Calculated properties

Calculations on the reaction C2H5O* + H2O → EtOH + OH* at a full inhibitor layer of ethanol (bound by EtOH + OH* → C2H5O* + H2O; 3.4 per nm²) on amorphous SiO2 with 4.1 OH per nm² (1.45 nm² cell, gas at 10 Pa) with transition-state theory on ωB97M-V//r²SCAN+rVV10 (remark: r2SCAN+rVV10 missed its lab check on layers' densities and losses; a lower path may exist; one patch of a glass that a learned potential made; the slab has a lower form) yield a kB T² d ln k/dT for the reaction from the adsorbed state at 250 °C of 1.53 eV, a log10(k/s⁻¹) from the adsorbed state at 250 °C of -1.9, a lg(k_rev/s⁻¹), T = 250 °C of -1.7 and a log10 of the reaction probability per impingement at T = 250 °C of -14.2. Calculations on the reaction N-H* + Hf(NMe2)4 → N-Hf(NMe2)3* + HNMe2 (Hf(NMe2)4 = tetrakis(dimethylamido)hafnium) at a full inhibitor layer of butylamine (bound by BuNH2 → C4H11N*; 1.7 per nm²), less one molecule per cell, on a-Si₃N₄ surface bearing 4.3 NH₂ groups and 4.3 NH groups per nm² (1.16 nm² cell, gas at 10 Pa) with transition-state theory on ωB97M-V//r²SCAN+rVV10 (remark: not checked against measurements; its edge-sharing tetrahedra may be unusually reactive; one patch of a glass that a learned potential made; the slab has a lower form; with estimated vibrations) yield a kB T² d ln k/dT for the reaction from the adsorbed state at 250 °C of 0.48 eV, a log10(k/s⁻¹) from the adsorbed state at 250 °C of 8.4 and a log10 of the reaction probability per impingement at T = 250 °C of 0.0. With transition-state theory on r²SCAN+rVV10, we obtain for the reaction HfCl4 → HfCl3* + Cl* at a full inhibitor layer of 3-hexyne (bound by hexyne → C6H9* + ½ H2; 3.4 per nm²) on bare W(110) (1.48 nm² cell, gas at 10 Pa) (remark: not checked against measurements; the top may be a constrained point on the way into the layer; with estimated vibrations) a kB T² d ln k/dT for the reaction from the adsorbed state at 250 °C of 1.49 eV, a base-10 logarithm of the Arrhenius A factor for reaction from the adsorbed precursor state in s⁻¹ at 250 °C of 11.3, a log10(k/s⁻¹) from the adsorbed state at 250 °C of -3.1, a lg(k_rev/s⁻¹), T = 250 °C of 9.4 and a lg(rf / s⁻¹) per site, reverse reaction excluded, T = 250 °C of -11.9. Calculations on the reaction O-H* + Ru(EtCp)2 → O-Ru(EtCp)* + EtCpH (Ru(EtCp)2 = bis(ethylcyclopentadienyl)ruthenium) on TiN(111) terminated by a full O overlayer where the next N plane would sit, with one H per three O (0.93 nm² cell, gas at 10 Pa) with transition-state theory on r²SCAN+rVV10 (remark: this method missed its lab check on sticking probabilities; a higher saddle may lie on the way; crowded by its periodic images; the path was followed in a higher electronic state; the saddle covers only part of the step) yield a kB T² d ln k/dT for the reaction from the adsorbed state at 250 °C of 2.19 eV, a base-10 logarithm of the Arrhenius A factor for reaction from the adsorbed precursor state in s⁻¹ at 250 °C of 13.0, a log10(k/s⁻¹) from the adsorbed state at 250 °C of -8.1, a lg(k_rev/s⁻¹), T = 250 °C of 9.6 and a log10 of the reaction probability per impingement at T = 250 °C of -14.3. With transition-state theory on HSE06-D3(BJ)//r²SCAN+rVV10, we obtain for the reaction O-H* + Hf(NMe2)4 → O-Hf(NMe2)3* + HNMe2 (Hf(NMe2)4 = tetrakis(dimethylamido)hafnium) at a full inhibitor layer of butylamine (bound by BuNH2 + OH* → C4H10N* + H2O; 4.2 per nm²), less one molecule per cell, on a-HfO₂ (6.7 OH/nm²) (1.19 nm² cell, gas at 10 Pa) (remark: not checked against measurements; from a constrained structure, not a true saddle; one patch of a glass that a learned potential made; the top may be a constrained point on the way into the layer; with estimated vibrations) a kB T² d ln k/dT for the reaction from the adsorbed state at 250 °C of 0.66 eV, a log10(k/s⁻¹) from the adsorbed state at 250 °C of 1.1 and a log10 of the reaction probability per impingement at T = 250 °C of -10.3. Calculations on the reaction HfI4 → HfI3* + I* on hydroxylated monoclinic ZrO2(-111), with 4.5 bridging OH per nm² (1.33 nm² cell, gas at 10 Pa) with transition-state theory on optB88-vdW//r²SCAN+rVV10 (remark: r2SCAN+rVV10 missed its lab check on sticking probabilities; includes a rearrangement of the surface) yield a kB T² d ln k/dT for the reaction from the adsorbed state at 250 °C of 0.41 eV, a log10(k/s⁻¹) from the adsorbed state at 250 °C of 8.4 and a lg(rf / s⁻¹) per site, reverse reaction excluded, T = 250 °C of 3.9. With transition-state theory on HSE06-D3(BJ)//r²SCAN+rVV10, we obtain for the reaction O-H* + Ru(tmm)(CO)3 → O-Ru(CO)3(tmm·H)* (Ru(tmm)(CO)3 = tricarbonyl(trimethylenemethane)ruthenium) at a full inhibitor layer of bis(dimethylamino)dimethylsilane (bound by SiMe2(NMe2)2 + H* → SiC4H12N* + C2H7N; 2.0 per nm²), less one molecule per cell, on a-TiO₂ (4.1 OH/nm²) (1.46 nm² cell, gas at 10 Pa) (remark: not checked against measurements; one patch of a glass that a learned potential made; with estimated vibrations) a kB T² d ln k/dT for the reaction from the adsorbed state at 250 °C of 1.24 eV, a log10(k/s⁻¹) from the adsorbed state at 250 °C of 0.9, a lg(k_rev/s⁻¹), T = 250 °C of 2.4 and a lg(rf / s⁻¹) per site, reverse reaction excluded, T = 250 °C of -5.1. Calculations on the reaction Ru(EtCp)2 → C14H17Ru* + H* (by C-H scission; Ru(EtCp)2 = bis(ethylcyclopentadienyl)ruthenium) at a full inhibitor layer of acetylacetone (enol) (bound by Hacac → C5H7O2* + ½ H2; 2.5 per nm²), less one molecule per cell, on bare Ru(0001) (1.57 nm² cell, gas at 10 Pa) with transition-state theory on r²SCAN+rVV10 (remark: not checked against measurements; with estimated vibrations) yield a kB T² d ln k/dT for the reaction from the adsorbed state at 250 °C of 0.36 eV, a base-10 logarithm of the Arrhenius A factor for reaction from the adsorbed precursor state in s⁻¹ at 250 °C of 12.8, a log10(k/s⁻¹) from the adsorbed state at 250 °C of 9.3, a lg(k_rev/s⁻¹), T = 250 °C of 6.5 and a log10 of the reaction probability per impingement at T = 250 °C of -0.1. With transition-state theory on HSE06-D3(BJ)//r²SCAN+rVV10, we obtain for the reaction [C6H5S]* + MoCl5 → Cl* + [C6H5S]MoCl4 at a full inhibitor layer of benzenethiol (bound by PhSH + OH* → C6H5S* + H2O; 2.7 per nm²) on a-Al₂O₃ (7.2 OH/nm²) (1.11 nm² cell, gas at 10 Pa) (remark: not checked against measurements; a higher saddle may lie on the way; a lower path may exist; from a constrained structure, not a true saddle; one patch of a glass that a learned potential made; the slab has a lower form; the top may be a constrained point on the way into the layer; with estimated vibrations) a kB T² d ln k/dT for the reaction from the adsorbed state at 400 °C of 1.07 eV, a log10(k/s⁻¹) from the adsorbed state at 400 °C of 7.1 and a log10 of the reaction probability per impingement at T = 400 °C of -0.1. Calculations on the reaction Ge-H* + GeCl4 → Ge-Cl* + GeHCl3 on H-capped germanium (100)-(2×1) surface, one H on each atom of the dimers (1.28 nm² cell, gas at 10 Pa) with transition-state theory on optB88-vdW//r²SCAN+rVV10 (remark: r2SCAN+rVV10 missed its lab check on sticking probabilities; with estimated vibrations) yield a kB T² d ln k/dT for the reaction from the adsorbed state at 250 °C of 0.92 eV, a log10(k/s⁻¹) from the adsorbed state at 250 °C of 3.5, a lg(k_rev/s⁻¹), T = 250 °C of 0.7 and a log10 of the reaction probability per impingement at T = 250 °C of -8.9. Calculations on the reaction [C4H9S]* + MoO2Cl2 → Cl* + [C4H9S]MoO2Cl at a full inhibitor layer of butanethiol (bound by BuSH + OH* → C4H9S* + H2O; 3.1 per nm²) on a-Ta₂O₅ (4.7 OH/nm²) (1.27 nm² cell, gas at 10 Pa) with transition-state theory on rev-vdW-DF2//r²SCAN+rVV10 (remark: not checked against measurements; an unconfirmed saddle; one patch of a glass that a learned potential made; the slab has a lower form; with estimated vibrations) yield a kB T² d ln k/dT for the reaction from the adsorbed state at 400 °C of 0.50 eV, a log10(k/s⁻¹) from the adsorbed state at 400 °C of 9.5, a lg(k_rev/s⁻¹), T = 400 °C of 7.3 and a log10 of the reaction probability per impingement at T = 400 °C of -3.9. Calculations on the reaction Ru(tmm)(CO)3 → Ru(CO)3* + tmm* (Ru(tmm)(CO)3 = tricarbonyl(trimethylenemethane)ruthenium) at a full inhibitor layer of hexanethiol (bound by HexSH → C6H13S* + ½ H2; 6.1 per nm²) on clean Cu(111) surface (1.48 nm² cell, gas at 10 Pa) with transition-state theory on r²SCAN+rVV10 (remark: not checked against measurements; from a constrained structure, not a true saddle; the inhibitors move aside, over an unknown barrier; with estimated vibrations) yield a kB T² d ln k/dT for the reaction from the adsorbed state at 250 °C of 7.82 eV, a base-10 logarithm of the Arrhenius A factor for reaction from the adsorbed precursor state in s⁻¹ at 250 °C of 13.3, a log10(k/s⁻¹) from the adsorbed state at 250 °C of -62.1 and a log10 of the reaction probability per impingement at T = 250 °C of -77.7.